Computed values

When Cs4HgTeF4 (P3m1, No. 156) is calculated with r2SCAN with spin-orbit coupling, the overall share of the conduction edge's spins on one axis in r2SCAN is 50 % and the valley splitting of the valence edge in r2SCAN is 0.000 meV.

We ran r2SCAN with spin-orbit coupling on AgSnSbSe3 (Pmn21) and found that its overall share of the conduction edge's spins on one axis in r2SCAN is 71 % and its valley splitting of the valence edge in r2SCAN is 0.000 meV.